Simulation summary

| crystal | symmetry | theory | theoretical lowest direct bandgap [eV] |
|---|---|---|---|
| dipotassium telluride (K2Te) | Fm-3m | GW (G0W0 from PBE) | 4.024 |